Compound  Symmetry  Case  Functional  Remark  Result
gas-phase dissociative electron attachment e⁻ + AsCl2(NHMe) → AsCl(NHMe)⁻ + Cl  -  -  r2SCAN-D4//ωB97X-D3(BJ)  not checked against measurements  0 K thermochemical limit for the reaction 2.05 eV
Hf0.5Zr0.5O2 (polar orthorhombic Pca2₁) doped with B on 6.25% of the cation sublattice and charge-balanced by vacancies on 1.56% of O sites  -  stress-free, one quasi-random Hf15Zr15B2O63 cell, single domain, axis 1 the long one and 3 along the polarization as counted from fluorite  DFT-PBEsol  not checked against measurements  C44 70 GPa; C55 53 GPa; C66 93 GPa
α-cristobalite SiO2(101) with 4.9 single silanols per nm²  -  Ta atom (in Cl4Ta; bonded to 4 Cl, and to 2 O of the surface) of the adsorbed product of the step O-H* + TaCl5 → O-TaCl4* + HCl, coverage 0.61 per nm²  PBEsol ΔSCF on r2SCAN+rVV10 geometries  not checked against measurements; the product may have lower forms; less sure for a transition metal in a compound  ΔBE(Ta 4f7/2) vs. gas-phase TaCl5 (reference Ta bonded to 5 Cl) -0.81 eV
disordered RuO2 adlayer on Ru(0001) with surface OH coverage of 3.8 per nm² (model of native RuOx on Ru)  -  reaction O-H* + Ru(tmm)(CO)3 → O-Ru(CO)3(tmm·H)* (Ru(tmm)(CO)3 = tricarbonyl(trimethylenemethane)ruthenium) at a full inhibitor layer of aniline (bound by aniline + OH* → C6H6N* + H2O; 3.8 per nm²), less one molecule per cell,, 1.57 nm² cell, gas at 10 Pa  transition-state theory on optB88-vdW//r2SCAN+rVV10  not checked against measurements; its electronic state is in doubt; one patch of a glass that a learned potential made; other bonds change too; the product can fall back, so it assumes a further step that takes 1 s; with estimated vibrations  log10 of the net turnover frequency in s⁻¹ at 150 °C, neglecting competing reactions -8.4; log10 of the net turnover frequency in s⁻¹ at 250 °C, neglecting competing reactions -9.5; log10 of the net turnover frequency in s⁻¹ at 350 °C, neglecting competing reactions -10.2
a-Al2O3 on a-InGaZn4O7  -  Zn atom (bonded to 6 O at 1.93 to 2.29 Å; 0.1 Å into the amorphous Al2O3 from the interface) in a stack  HSE06 ΔSCF  atoms' shifts narrowly missed their lab check; one small model of the interface; includes this model's interface dipole  Zn 2p binding energy shift relative to the average inside the amorphous InGaZn4O7 -0.40 eV
w-Ga0.67Sc0.33N(0001) capacitor (Pt(111) electrodes, shorted, V = 0)  -  8 cation planes thick, ordered alloy with zigzag chains of the rarer cation, fcc Pt strained to fit the film, abrupt single-domain model  LDA on r2SCAN+rVV10 geometries  the same calculation in r2SCAN+rVV10 missed its lab check; includes any change in the interface's bonding  switching-induced shift of the electron injection barrier (P away from minus toward the electrode) -0.24 eV
(10-17)[1-210] symmetric tilt grain boundary in hcp Ru  -  -  DFT-PBEsol  the same calculation in r2SCAN missed its lab check  excess energy of the grain boundary per unit area 1.858 J/m^2
InGaZnO4  P2/m  P on O's site, with its cations ordered, on the O site with 2 Ga + 2 Zn neighbours at a mean 2.03 Å, net spin 1 μB at charge 0 and 0 μB at charge -1, in a metastable form at charge -1  HISS  one charge is never the lowest (negative U); such values missed their lab check  emission bandwidth at 0 K for hole capture by a center of charge -1 0.42 eV
Ge:Al (Fd-3m, [Al] = 8.1×10²⁰ cm⁻³, 1.85% of Ge sites)  -  periodic array of neutral dopants, at the undoped r2SCAN lattice, no spin-orbit coupling, conduction band edge taken at L  TASK on r2SCAN geometries  not checked against measurements  Fermi velocity relative to that of the undoped band, corrected for supercell zone folding 0.98; fraction of spectral weight remaining in the unfolded band at the Fermi surface (FS) 96 %; site-projected band weight on Al (Fermi surface) 2.0 %; host band weight on the substitution site before doping (at the Fermi surface) 1.9 %
YMgCu4  F-43m  r2SCAN structure  DFT-r2SCAN  -  product of bulk resistivity and electron mean free path, ρ₀λ, for constant mean free path 13.2 ×10⁻¹⁶ Ω m²
gas-phase reaction Mo(OEt)5 → Mo(OEt)4 + OEt  -  -  ωB97M(2)//PBE0-D3(BJ)  not checked against measurements  reaction enthalpy for bond cleavage at 298 K 320.8 kJ/mol
the gas-phase protolysis Rh(CH2CHCH2)(CO)2 + HCOOH → Rh(HCOO)(CO)2 + CH3CHCH2  -  -  ωB97X-D3(BJ)  -  r(Rh–O) for the bond formed in the first product 2.11 angstrom; Rh-O Mayer BO (bond formed, product 1) 0.84; partial atomic charge (Hirshfeld) on Rh in product 1 0.28 e; r(H–C) for the bond formed in the second product 1.10 angstrom; MBO(H–C) for the new bond in the second product 0.96
amorphous In-Ga-Zn oxide (In:Ga:Zn = 10:1:1)  -  In atom (with a share of the trapped electrons; neighbours O at 2.13, 2.14 and 2.19 Å; nearest metal In at 3.00 Å; 2.39 Å from the defect) at interstitial H (charge -1; as a hydroxyl; nearest metals In at 2.4 Å, In at 2.5 Å, In at 2.6 Å, In at 2.7 Å and In at 2.9 Å)  DFT-r2SCAN  such values missed their lab check, which had only other elements; a learned potential made the glass; the structure isn't a minimum in HSE06; it may ionize in a larger cell; metals trap two of the electrons, and in HSE06 such forms are almost never as stable as charge +1; includes a lasting rearrangement of the glass; the sign means little, as η is near 1  ¹¹⁵In nuclear quadrupole coupling constant (C_Q) 278 MHz; asymmetry parameter of the nuclear quadrupole interaction 0.90
gas-phase reaction As(NMe2)3 + H2O → As(NMe2)2(OH) + HNMe2  -  -  transition-state theory on PBE0-D3(BJ)  not checked against measurements; the barrier from the reactants' complex may be much higher  lg(k′/s⁻¹) at 200 °C and 100 Pa coreactant partial pressure, pseudo-first-order -5.5; lg(k′/s⁻¹) at 300 °C and 100 Pa coreactant partial pressure, pseudo-first-order -4.2; lg(k′/s⁻¹) at 400 °C and 100 Pa coreactant partial pressure, pseudo-first-order -3.2
gaseous C7H12Cl3N3Si (SMILES Cl[Si-]1(Cl)(Cl)N2CCC[N+]3=C2N1CCC3)  -  from the crystal with space group P21/c, 4 formula units per primitive cell  rev-vdW-DF2  -  permanent dipole moment 9.72 D; ⟨Si–Cl⟩ 2.107 angstrom; ⟨Si–N⟩ 1.886 angstrom
perovskite BaTiO3 supercell of 8 formula units with 1 Ti replaced by Ba and 1 O removed  -  lowest arrangement found, stress-free, space group Cm  DD-PBE0 on r2SCAN+rVV10 geometries  not checked against measurements  calculated E_gap 4.26 eV
polar orthorhombic (Pca21) ZrO2 with Ce on 12.5% of the cation sites  -  (111) film at 0% biaxial strain, one quasi-random Zr28Ce4O64 cell  r2SCAN+rVV10  -  mass density 6.153 g/cm³; effective frequency of the polar phonons 286 cm⁻¹
indium phosphide (InP)  F-43m  substitutional Sn solute on the P site at a coherent (111) twin boundary, a rotation twin, charge -1  HSE06 on r2SCAN geometries (VASP)  not checked against measurements; uncertain by about 0.005 eV from the potential step across the fault  dopant segregation energy at the site closest to the fault plane, taken from the side of the polar fault with the lower dopant energy, negative values meaning segregation is favored 0.012 eV; dopant segregation energy at the most favorable site near the fault, taken from the side of the polar fault with the lower dopant energy, negative values meaning segregation is favored 0.005 eV
breaking of the Ge-Si bond in a cluster model of SiGe, GeH(GeH3)(SiH3)-SiH3, on reaction with HF in the aqueous phase  -  3 further explicit waters, etchant at 1 mol/L, direct path with no adduct  ωB97M-V/SMD//B3LYP-D4  this method missed its lab check; ωB97M-V's barriers for Ge and SiGe are far above those from measured etch rates  gas-phase electronic component of the free-energy barrier at 25 °C 194.7 kJ/mol; implicit solvation term in ΔG‡ (25 °C) -49.1 kJ/mol; zero-point vibrational energy (ZPVE) contribution to the Gibbs energy of activation at 25 °C -10.6 kJ/mol; thermal enthalpy part of the Gibbs energy barrier at 25 °C 5.3 kJ/mol; −TΔS contribution to ΔG‡ at 25 °C 38.5 kJ/mol
gaseous NiF(acac)  -  name: (acetylacetonato)fluoronickel  ωB97M-V//ωB97X-D3(BJ)  -  energy of the relaxed anion relative to the anion at the neutral geometry -0.34 eV
gas-phase electron-impact dissociative ionization Mo(N2) + e⁻ → N2⁺ + Mo + 2e⁻  -  -  ωB97M-V//ωB97X-D3(BJ)  not checked against measurements; unsure, as CCSD(T) disagrees  0 K thermochemical limit for the reaction 15.94 eV
single gas-phase pair of neutral K and Zr atoms  -  lowest electronic state found, relative to the separate atoms  scalar-relativistic Hartree-Fock  not checked against measurements  interatomic potential at 0.6 Å 809.0 eV; interatomic potential at 0.7 Å 506.5 eV; interatomic potential at 0.8 Å 325.6 eV; interatomic potential at 0.9 Å 211.2 eV; interatomic potential at 1 Å 140.2 eV; interatomic potential at 1.1 Å 95.23 eV
a-In-Ga-O (cation ratio In:Ga = 1:2)  -  H atom (of a hydroxyl; nearest O at 0.980 and 1.88 Å; its O has In at 2.13 Å (which has 6 O), In at 2.17 Å (6 O)) at interstitial H (charge +1; as a hydroxyl; nearest metals Ga at 2.4 Å, In at 2.5 Å, Ga at 2.6 Å, In at 2.7 Å and Ga at 2.8 Å)  LAK on r2SCAN geometries  such values missed their lab check, which had only other elements; a learned potential made the glass  ²H QCC (C_Q) 0.243 MHz; asymmetry parameter of the nuclear quadrupole interaction 0.08
Si(111) with a monolayer of H (one on each outermost Si atom)  -  etch step (*Si)SiH2F + H2O(g) → *SiH + SiH2F(OH)(g) (H2O breaking the last Si-Si back bond), 1.15 nm² cell  rev-vdW-DF2//r2SCAN+rVV10  r2SCAN+rVV10 missed its lab check on barriers  E(TS) − E(adsorbed reactants) 1.14 eV; energy of the transition state with respect to the infinitely separated reactants 0.94 eV; reverse barrier from the adsorbed products 1.89 eV; overall E_a (max. rise from any state to a later one, incl. desorption) 1.14 eV